Simulation summary

Compound	Symmetry	Case	Functional	Work function [eV]
cubic ZnRh₂Ge (110) surface	Fm-3m	8.4 Å thick layer	r2SCAN+D3(BJ)-ATM	4.90